First-principles data

Crystal  Space group  Method  ΔE_f [eV per atom]
triclinic Sn2GaInSrBa2  P1  DFT (r2SCAN)  -0.71